La(iPrCp)3 adsorbed on α-cristobalite SiO2(101) with 4.9 single silanols per nm², molecular adsorption, coverage 0.61 nm⁻²; r2SCAN+rVV10; largest change in La-C bond length on adsorption 0.074 Å; largest change in C-C bond length on adsorption 0.013 Å